compound; space group; system; method; work function [eV]
Ir6Al2B; -; film with its surfaces parallel to the (111) planes, approximately 9 Å thick, indexed in the ordered unit cell, with Cd on the outermost Al sites; r2SCAN; 5.12
BaMgAg; Pnma; (001) face, 17.9 Å thick film; HSE06; 2.24